Computed values

| Compound | Symmetry | Theory | Heat of formation [eV per atom] |
|---|---|---|---|
| LiMnVO4 | Cmcm | PBE+U | -2.38 |